Calculated properties

Within r²SCAN+rVV10//rev-vdW-DF2, the HCHO* → CH$_2$* + O* step on the (0001) facet of Ru precovered with 1.3 DMPD per nm² (1.59 nm² cell, dmpd: 2,4-dimethylpentadienyl) (remark: the same calculation in rev-vdW-DF2 missed its lab check on clean surfaces' barriers; the clean surface's cell may differ in width) is found to have an energy of the transition state less that on the clean surface, both relative to the gas of 0.17 eV. Within r²SCAN+rVV10//rev-vdW-DF2, Mo(acac)3(ads) → Mo(CH$_3$C(O)CC(CH$_3$)O)(acac)2(ads) + H(ads) on Zn-precovered Mo(110) (14.3 Zn/nm²) (1.75 nm² cell, acac: acetylacetonate) (remark: the same calculation in rev-vdW-DF2 missed its lab check on clean surfaces' barriers; the clean surface was searched harder than the layer; it binds differently on the clean surface) is found to have an energy of the transition state less that on the clean surface, both relative to the gas of 7.72 eV. the reaction Ir(C2H4)2(acac)* → Ir(C2H4)2* + acac* on Ir(111) precovered with 5.0 C2H5 per nm² (1.61 nm² cell, acac: acetylacetonate) was studied in optB88-vdW//rev-vdW-DF2 (remark: the same calculation in rev-vdW-DF2 missed its lab check on clean surfaces' barriers; the barrier may be too high, as the path starts above the reactants' lowest state; DFT didn't follow the whole path; it binds differently on the clean surface), where its energy of the transition state less that on the clean surface, both relative to the gas equals 3.95 eV. Within r²SCAN+rVV10//rev-vdW-DF2, the reaction Rh(acac)(cod)* → Rh(acac)* + cod* on Rh(111) precovered with 5.7 NH per nm² (1.57 nm² cell, acac: acetylacetonate, cod: 1,5-cyclooctadiene) (remark: the same calculation in rev-vdW-DF2 missed its lab check on clean surfaces' barriers; the clean surface's value is doubtful; only an estimate, as no saddle converged; the slab's lower magnetic state isn't used; it binds differently on the clean surface) is found to have an energy of the transition state less that on the clean surface, both relative to the gas of 2.26 eV.